Computed values

crystal	space group	case	theory	cell length a [angstrom]	c-axis lattice parameter [angstrom]	theoretical density [g cm⁻³]	mean nearest-neighbor separation [angstrom]	smallest first-neighbour distance of sulfur [angstrom]	first-shell S bond distance (max.) [angstrom]
HfMoS4	P-6m2	-1.5% biaxial strain in the (0001) plane	PBE+D3(BJ)	3.274	12.08	5.963	2.461	2.427	2.495